[rSCAN] KRbSe [F-43m]: computed band gap = 2.3 eV
[DFT-HSE06] BaSi2 [P6/mmm]: computed band gap = 0.0 eV; vs experimental value: BaSi2 (orthorhombic): band gap = 1.3 eV (polycrystal, resistivity vs temperature)
[DFT-HSE06] RbInAsH [P3m1]: computed band gap = 1.4 eV
[HSE06+D3(BJ)] PtBr3I [C2/m]: energy of formation = -0.5 eV/atom
[DFT-PBEsol] MoRh [P-6m2]: bulk modulus = 291 GPa
[vdW-DF2] scheelite-type CaMoO4 [I4_1/a]: energy of formation = -3.0 eV/atom; vs experimental value: formation enthalpy = -1546 kJ/mol (powellite, tetragonal, 298 K)
[DFT-PBEsol] AuBiOTe [Cmme], at a pressure of 1.5 GPa: volume = 21 Å³/atom
[DFT-PBEsol] Sc2SbAsO6 [R3m] (remark: without LO-TO splitting): top optical phonon = 744 cm-1